DFT results

BaO2 [Cmce]; r2SCAN+D3(BJ); formation energy from the elements: -2.07 eV/atom [lab value: BaO2 (I4/mmm): formation enthalpy = -629.7 kJ/mol (298 K)]
MgMo2Ni2Rh [I4mm]; MACE-MPA-0 (machine-learned potential); formation energy from the elements: -0.11 eV/atom
Sb4SiSe4S4 [Imm2]; r2SCAN meta-GGA; formation energy from the elements: -0.34 eV/atom
Rh3Ni [I4/mmm]; r2SCAN meta-GGA (remark: doubtful); formation energy from the elements: 0.02 eV/atom
ordered Hf2.5Zr0.5Cu5 [I4mm]; GGA-PBEsol; formation energy from the elements: -0.13 eV/atom
Pd8AuIn2 [Immm]; HSE06 hybrid DFT (remark: doubtful: it includes the strain energy of another functional's geometry); formation energy from the elements: -0.43 eV/atom
SiSbSe3 [R-3], sheet, 1 layer; r2SCAN+D3(BJ); formation energy from the elements: -0.31 eV/atom
NbMo3Co3 [P-6m2]; DFT-LDA (remark: doubtful: it includes the strain energy of another functional's geometry); formation energy from the elements: -0.08 eV/atom
ordered LuMo0.5W0.5N3 [R3]; GGA-PBEsol; formation energy from the elements: -0.99 eV/atom
ordered In0.25Ga0.75Te0.25Se0.5S0.25 [Pm]; rev-vdW-DF2; formation energy from the elements: -0.48 eV/atom
BiAlO3 [Pnma]; SevenNet-l3i5 (machine-learned potential); formation energy from the elements: -2.08 eV/atom
ZrIr2Zn [Fm-3m]; r2SCAN meta-GGA; formation energy from the elements: -0.73 eV/atom